DFT results

According to optB86b-vdW on r2SCAN geometries, an Al-on-Nb substitution (AlNb) in tetragonal Nb₄N₃ (I4/mmm, no. 139) (lowest-energy inequivalent site, rich limits bounded by the elemental phases or spontaneous vacancy formation, competing compounds not considered) (remark: not checked against measurements) has a heat of solution of bulk aluminum at the Nb-rich limit of 0.85 eV and a heat of solution of bulk aluminum at the N-rich limit of -1.16 eV.

At the LAK on r2SCAN geometries level, an O atom (neighbours Ga at 1.82 Å (which has 4 O), Zn at 1.97 Å (3 O), Zn at 1.98 Å (4 O); 2.76 Å from the defect) at interstitial H (charge -1; as H on metal; nearest metals Zn at 1.7 Å, Zn at 1.9 Å, Ga at 2.4 Å, Ga at 3.2 Å and Zn at 3.3 Å) in a-Ga-Zn-O (cation ratio Ga:Zn = 1:1) (remark: such values missed their lab check; a learned potential made the glass; usually not the lowest form at this charge) shows a NQCC C_Q for ¹⁷O of 3.84 MHz and an EFG asymmetry parameter η of 0.43.

At the CCSD(T)//ωB97X-D3(BJ) level, the gas-phase dissociative electron attachment e⁻ + Si(O)Me2 → SiMe2⁻ + O (remark: not checked against measurements) shows a minimum energy thermochemically required for the reaction at 0 K of 6.09 eV.

According to r2SCAN, F at an interstitial site (Fᵢ) in cubic gold dialuminide (Fm-3m, no. 225) (ground-state configuration, F adjacent to 2 Al) has a smallest ħω of the three localized F modes in a rigid host lattice of 11 meV, an intermediate ħω of the three localized F modes in a rigid host lattice of 46 meV and a highest F vibrational frequency ħω in the rigid-lattice approximation of 57 meV.

At the r2SCAN + transition-state theory with r2SCAN vibrations level, orthorhombic titanium disilicide (Fddd, no. 70) (stoichiometric composition, axes labelled so that a < b < c) (remark: this method missed its lab check on diffusion in compounds; leaves out a mechanism that could be faster; a lower path may exist) shows an activation energy for net-transport (not tracer) diffusion of Ti along the b axis at 300 °C of 4.91 eV, a log10 D_Ti (cm²/s) at 100 °C, ∥ b, net transport, not tracer of -64.8, a log10 D_Ti (cm²/s) at 300 °C, ∥ b, net transport, not tracer of -41.7, a log10 D_Ti (cm²/s) at 400 °C, ∥ b, net transport, not tracer of -35.3, a pre-exponential factor of the net-transport (non-tracer) diffusion coefficient of Ti along the b axis of 30 cm²/s and a Va of D_Ti parallel to the b-axis (net-transport diffusivity, not tracer) of 0.80 atomic volumes.

At the optB88-vdW//rev-vdW-DF2 level, atomic molybdenum adsorbed as a layer on Si-terminated tetragonal MoSi₂(112) (slab cell with a surface area of 1.24 nm²) (remark: not checked against measurements; the surface itself rearranges; at best metastable in rev-vdW-DF2; lies above a mixture of thinner and denser layers in rev-vdW-DF2; may be far too high, as forms that rebuild the surface were set aside) shows an adlayer formation energy per adsorbate at 12.9/nm², with bulk Mo as the reference state of 0.65 eV.

According to HSE06 on r2SCAN+rVV10 geometries, t-phase (P42/nmc) ZrO₂ with Gd and Ga dopants on 3.12% and 3.12% of the cation sites and compensating vacancies on 1.56% of the O sublattice (zero external stress, random alloy modelled by one Zr₃₀GdGaO₆₃ SQS) (remark: the same calculation in r2SCAN+rVV10 missed its lab check) has a total energy difference with respect to the polar Pca2_1 polymorph of -2.3 meV per formula unit.

According to PBE0-D3(BJ), the gas-phase reaction Sn(OiPr)4 + HF → SnF(OiPr)3 + iPrOH (remark: not checked against measurements) has a reaction enthalpy ΔHr at T = 298 K of -24.7 kJ/mol and a ΔS of reaction at T = 298 K and p = 1 bar of 70 J/(mol K).

At the r2SCAN level, the (100) twin interface in monoclinic ZrO₂ (remark: not checked against measurements) shows a work of separation into two free surfaces of 3.38 J/m2.

According to HSE06 on r2SCAN geometries (VASP), substitutional Ge solute on the P site at a coherent (111) twin boundary in cubic boron monophosphide (F-43m, no. 216) (rotational twin, charge state -1) (remark: not checked against measurements; uncertain by about 0.005 eV from the potential step across the fault) has a dopant segregation energy at the site closest to the fault plane, taken from the side of the polar fault with the lower dopant energy, negative values meaning segregation is favored of -0.085 eV.

At the r2SCAN+rVV10 on rescaled PBEsol geometries level, the close-packed ledge of type A, with a fourfold microfacet, on (111)-oriented surfaces of cubic copper (Fm-3m, no. 225) (unreconstructed, monatomic step, from vicinal (112), terrace width 5.8 Å) (remark: such dipoles came out smaller than the few measured ones) shows a step-edge dipole p_step per unit cell along the step (positive if the work function drops) of 0.125 D.

According to PBEsol, randomly placed O atoms on N sites in ZrN (Fm-3m) (5.8 per 100 lattice sites, or 12% of the N sites) has a ρ of 7.41 g/cm3 and a volume change relative to the perfect crystal with the same number of lattice sites (uncertainty at least 0.5 percentage points) of 0.0 %.

At the ωB97X-D3(BJ) level, gaseous Zn(OH)(dmap)⁻ (doublet, anion of: (1-dimethylamino-2-propoxo)(hydroxo)zinc) (remark: the ion is at best metastable) shows a ZPE of 5.011 eV.

At the r2SCAN ΔSCF on r2SCAN+rVV10 geometries level, an N atom (bonded to C and N, and to Hf of the surface) of intact adsorbed 1,2,4-triazole on amorphous HfO₂ with 6.7 OH groups/nm² (adsorbate coverage of 0.84 per nm²) (remark: its lab check passed, but had no case like this; one small patch, and a learned potential made the glass) shows an EB(N 1s) (adsorbate-free surface E_vac = 0, calibrated to one experimental line) of 405.15 eV.

At the RPBE ΔSCF on r2SCAN+rVV10 geometries level, a Br atom (bonded to Ta of the surface) of reacted HBr (split into Br (on Ta) and H (on Ta)) on clean, distorted cubic TaN(100) surface (adsorbate coverage of 0.65 per nm²) (remark: not checked against measurements; the thin slab distorts; the surface is metastable, as it has a lower form; the slab is probably too thin, so it may be 0.4 eV off; other products may be lower) shows a ΔBE(Br 3d5/2) vs. Br bonded to H in HBr(g) (adsorbate-free surface work function Φ added) of -5.32 eV.

According to rev-vdW-DF2, CH₃CC adsorbed on Al₃Sc(111) exposing both Al and Sc atoms has a net charge of the adsorbed species by Bader analysis of -2.84 e, a ΔWF on adsorption, 1.16 nm² per adsorbate of -0.24 eV and a highest harmonic vibrational frequency of the adsorbate of 2962 cm-1.